DFT results

amorphous LaAlO3, reaction Al-O + H2S → Al-SH + H-O of one molecule with one Al-O bond, at one 1.8 Å bond picked for a low transition state and for a low product, with the attacked Al bonded to 4 O, and the leaving O to 1 Al and 2 La at angles of 105° and 107° to the bond, in the product; r²SCAN+rVV10 (remark: a learned potential made the glass; other bonds change too; the molecule falls apart with no barrier; the attacked bond doesn't fully break); Bader charge on the attacked Al atom: 2.49 e; net atomic charge of the leaving O from Bader analysis: -1.43 e; partial charge (Bader) on the molecule's S: -0.72 e; net Bader charge on the transferring H: 0.58 e